DFT results

Calculations on the reaction Si-H* + Al2Me6 → Si-Al2Me5* + CH4 (ligand exchange on a hydrogen-ended surface) on H-saturated Si(100)-2×1 (two H per dimer, one on each Si) (cell area 1.18 nm²) with HSE06-D3(BJ)//r2SCAN+rVV10 (remark: its k-points omit Γ, so the gap may be too wide) yield a lowest unoccupied orbital energy of the slab on the vacuum scale after the step, once any gaseous product has left of -3.06 eV.
Calculations on the reaction O-H* + SiH3(NEt2) → O-SiH3* + HNEt2 (first ligand exchange) on SiO2(101) (α-cristobalite, 4.9 single silanols/nm²) (cell area 1.63 nm²) with HSE06-D3(BJ)//r2SCAN+rVV10 yield a lowest unoccupied orbital energy of the slab on the vacuum scale after the step, once any gaseous product has left of -1.30 eV.